formula, space group, case, theory, nearest-neighbor Cu-Ga distance (charge state +1) [Å]
zinc-blende GaSb, F-43m, interstitial Cu, HSE, 2.57